First-principles data

Formula; Space group; Functional; Energy of mixing ΔE_mix (reference states: K3H2F and K3H2Cl, both in space group P-3m1) [meV atom⁻¹]
K6H4ClF; C2/m; vdW-DF3-opt1; 14.18